DFT results

formula & space group & system & method & result \\
\hline
ordered Zr$_{0.5}$Ti$_{1.5}$Ge & I4mm & - & PET-MAD-S 1.6 (machine-learned potential) & elastic stiffness c44 63.59 GPa; VRH Poisson's ratio 0.281 \\
chalcopyrite MgGeAs$_2$ & - & point defect Ta$_{Ge}$, sublattice concentration 1/8 & MACE-MPA-0 (machine-learned potential) & substitution energy E$_{sub}$ 0.4 eV \\